Computed values

Task: estimate the PET-MAD-S 1.6+D3(BJ) (machine-learned potential) result for GeSn3S5Se3 (Pm) (-0.8% (001) biaxial strain).
Answer: volume 23.0 Å^3/atom

Q: What does LDA give for MgHg2N2 (I4/mcm) (remark: doubtful: it includes the strain energy of another functional's geometry)?
A: The energy difference ΔE with respect to the P-3m1 phase is 617.3 meV atom⁻¹.

Q: What does MACE-MPA-0 (machine-learned potential) give for V4InAuSe8 (F-43m)?
A: The volume is 22.6 Å^3/atom.

Task: estimate the rev-vdW-DF2 result for MgSnSTe (R3m) (-1.5% (0001) biaxial strain).
Answer: total energy per atom referenced to zero strain 3.157 meV atom⁻¹ and average in-plane stress (σxx + σyy)/2 (tensile > 0) -1.318 GPa